diamond cubic Si | HSE (remark: of the electrons alone, at long wavelengths) | RI: 3.34 | linear birefringence: 0.000 [measured: refractive index = 3.49 (average index)]
rhombohedral B₄C | revPBE+D3 (remark: of the electrons alone, at long wavelengths) | RI: 2.89 | linear birefringence: 0.291 [measured: refractive index = 3.231 (trigonal, at 589 nm)]
double perovskite Sr₂YNbO₆ | BLYP (remark: of the electrons alone, at long wavelengths) | RI: 2.12 | linear birefringence: 0.0116
gamma-CuBr (space group F-43m), on the r2SCAN structure | HSE (remark: on the structure from r²SCAN, of the electrons alone, at long wavelengths) | RI: 2.06 | linear birefringence: 0.000 [measured: refractive index = 2.12 (printed as n_e)]